DFT results

Formula & Case & Theory & Remark & Cation Bader charge averaged over cation layer 1 on both sides (layer 1 = outermost) [e] & Cation Bader charge averaged over cation layer 2 on both sides (layer 1 = outermost) [e] & Cation Bader charge averaged over cation layer 3 on both sides (layer 1 = outermost) [e] \\
\hline
a free-standing (110) film of 6 cation layers cut from tetragonal (P42/nmc) HfO2 & indexed on a 3.6 × 3.6 × 5.2 Å cell, 2×1 cell, bare, held to its symmetry & r2SCAN+rVV10 & not checked against measurements; keeps its phase only while its symmetry is held & 2.59 & 2.67 & 2.66 \\